Calculated properties

- NiPt12Ga3 in P4/mmm: r2SCAN largest sphere-integrated spin magnetisation 1.14 μB
- SrMnRuAs2 in #119: r2SCAN largest sphere-integrated spin magnetisation 3.44 μB
- Ca3MgU2N6 in #12: r2SCAN largest sphere-integrated spin magnetisation 0.85 μB
- Cr4GaAlC2 in #187: r2SCAN largest sphere-integrated spin magnetisation 1.42 μB, E(best non-AM order) − E(best AM order) -161 meV per magnetic atom
- MgZr2TiN in #123: r2SCAN largest sphere-integrated spin magnetisation 0.31 μB
- Cu5AsBr12 in #12: r2SCAN+U+rVV10 largest sphere-integrated spin magnetisation 0.47 μB
- Ba4Pu3MoO12 in #2: r2SCAN+U largest sphere-integrated spin magnetisation 3.51 μB
- (NH4)2V(NH3)Cl5 in #62: r2SCAN+U+rVV10 largest sphere-integrated spin magnetisation 1.62 μB, E(best non-AM order) − E(best AM order) -0.2 meV per magnetic atom
- YMoO3 in #62: r2SCAN+U largest sphere-integrated spin magnetisation 1.67 μB, splitting between spin-up and spin-down bands averaged over the top 1 eV of filled states 0.019 eV, mean spin-splitting energy over the first 1 eV of the unoccupied bands 0.019 eV, E(best non-AM order) − E(best AM order) 3.8 meV per magnetic atom
- MoRuP in Pnma: r2SCAN largest sphere-integrated spin magnetisation 0.49 μB, splitting between spin-up and spin-down bands averaged over the top 1 eV of filled states 0.044 eV, mean spin-splitting energy over the first 1 eV of the unoccupied bands 0.035 eV, max. current spin polarization P_max 15 %
- Ti4Pd2Zn in #166: r2SCAN largest sphere-integrated spin magnetisation 0.87 μB
- TiCu4Zn5 in #123: r2SCAN largest sphere-integrated spin magnetisation 0.78 μB